With HSE, we obtain for Cs3K3H4F2 in C2 a mean separation ⟨d⟩ between potassium and its 6 closest neighbors of 2.894 Å and a mean separation ⟨d⟩ between cesium and its 6 closest neighbors of 3.071 Å. With EAM (force field), we obtain for Fe2Ni3Cu in P4/mmm a K0 of 139 GPa. With PET-OMat-S (machine-learned potential), we obtain for Ge substituting for P (site 2 of 4) in Ga6AlP4As3 in Imm2 (1 in 8) a ΔE_sub of 1.31 eV. With HSE, we obtain for a neutral native Ga interstitial in Y4PtGa3 in Cm (32 atoms per supercell, pure elements as reference) (remark: doubtful: it includes the strain energy of another functional's geometry) a defect formation energy of 0.62 eV.